Calculated properties

[r2SCANh] Bi2O2Te [I4/mmm]: calculated minimum direct band gap = 1.87 eV, mass density = 9.52 g/cc, formation energy with respect to competing phases = 1 meV/atom